| Crystal | Symmetry | observed | Functional | Remark | Formation energy [eV per atom] |
|---|---|---|---|---|---|
| Ti4N | Cmce | - | MACE-MPA-0 (machine-learned potential) | - | -0.8 |
| indium monoantimonide | - | formation enthalpy -7.44 kcal/mol (298 K) | SG4 | - | 0.0 |
| Al1 Ga2 N2 Sb1 | P3m1 | - | DFT-PBEsol | - | -0.5 |
| Bi1 K2 O6 Ru1 | Fm-3m | - | MS2 | doubtful: it includes the strain energy of another functional's geometry | -1.2 |